Within GGA-PBE, NiSrGe [Pnma] is found to have a theoretical gap between occupied and unoccupied bands at the sampled k-points (may overestimate the band gap, reported as 0 below 0.1 eV) of 0.00 eV.
Within r²SCAN, CoRb2C2O6 [Fdd2] is found to have a theoretical gap between occupied and unoccupied bands at the sampled k-points (may overestimate the band gap, reported as 0 below 0.1 eV) of 1.85 eV.
Within PBE+U, Ba5Cr2BiO10 [I4/mmm] is found to have a theoretical gap between occupied and unoccupied bands at the sampled k-points (may overestimate the band gap, reported as 0 below 0.1 eV) of 0.00 eV.
CrDyLiO4 [Pmmn] was studied in r²SCAN (remark: 4f levels left out), where its theoretical gap between occupied and unoccupied bands at the sampled k-points (may overestimate the band gap, reported as 0 below 0.1 eV) equals 0.00 eV.